Formula & Space group & System & Theory & Remark & Result \\
\hline
ordered ZnS$_{0.5}$Se$_{0.5}$ & P3m1, No. 156 & +1% (0001) biaxial strain, out-of-plane dimension fixed & PET-OMAD-S (machine-learned potential) & - & E$_{strain}$ 2.103 meV per atom; average in-plane normal stress (+ tensile, − compressive) 1.576 GPa \\
YCoAl$_{2}$ & Cmcm, No. 63 & - & DFT-HSE06 & - & atomic volume 17.5 Å^3/atom \\
Mg$_{2}$Pd$_{3}$Si & R$\bar{3}$m, No. 166 & - & DFT-PBEsol & without LO-TO splitting & maximum zone-center phonon frequency (no LO-TO splitting) 384 cm-1 \\
Ag2MnSnSe4 & I-42m & on the lattice of Ag2CdSnSe4 & HISS & - & total magnetic moment per atom 0.62 μB per atom \\
LaYPS & R3m, No. 160 & - & PET-OMAD-S (machine-learned potential) & without LO-TO splitting & maximum zone-center phonon frequency (no LO-TO splitting) 283 cm-1 \\
Cs$_{2}$RbCl$_{3}$ & P$\bar{3}$m1, No. 164 & - & sX-LDA & - & calculated direct band gap 5.476 eV \\
Hf$_{4}$ZrS$_{9}$Te & P3m1, No. 156 & - & r2SCAN+D3(BJ) & - & N(E) within ~0.4 eV of E$_{F}$ 0.178 states/eV per atom \\
CaYSe2 & P4/mmm & - & DFT (LDA) & - & ΔE$_{f}$ -2.01 eV atom⁻¹ \\
cubic cesium cadmium trichloride & Pm$\bar{3}$m, No. 221 & - & CHGNet 0.3.0 (machine-learned potential) & - & lowest optical-branch frequency at the BZ center (negative for an imaginary mode) 49.60 cm-1 \\
SICl & P1, No. 1 & - & SevenNet-l3i5+D3(BJ) (machine-learned potential) & - & lowest optical-branch frequency at the BZ center (negative for an imaginary mode) 35.95 cm-1 \\
Co$_{2}$AlSi & Fm$\bar{3}$m, No. 225 & (110)-plane biaxial strain: +0.8% & DFT-PBEsol & - & lowest optical-branch frequency at the BZ center (negative for an imaginary mode) 227.5 cm-1 \\
SrPtGe$_{2}$ & R$\bar{3}$m, No. 166 & - & DFT-HSE06 & - & calculated band gap 0.00 eV \\
Pb$_{5}$SnS$_{4}$Se$_{2}$ & P$\bar{3}$m1, No. 164 & - & r2SCAN+rVV10 & - & atomic volume 26.8 Å^3/atom \\
Mg2ZnO3 & P-6m2 & - & SCAN+rVV10 & - & calculated direct band gap 2.908 eV \\
V5Ge & Cmmm & - & DFT-r2SCAN & - & atomic volume 13.3 Å^3/atom \\
TaVMn$_{4}$Ga$_{2}$ & I4/mmm, No. 139 & - & PBEsol+SOC & doubtful: the result may owe much to the strain of another method's geometry & N(E) within ~0.4 eV of E$_{F}$ 0.807 states/eV per atom; largest atomic spin magnetic moment 1.738 μ_B \\